Simulation summary

a-InGaZnO4 at a low density of 5.24 g/cm³, Zn atom (bonded to 4 O; 2.59 Å from the defect) at interstitial H (charge +1; as a hydroxyl; nearest metals In at 2.6 Å, Zn at 2.6 Å, Ga at 2.7 Å, In at 2.8 Å and Zn at 2.8 Å); DFT (r2SCAN) (remark: such values missed their lab check; a learned potential made the glass); ⁶⁷Zn quadrupolar coupling constant C_Q: 28.8 MHz; asymmetry parameter η of the electric field gradient tensor: 0.24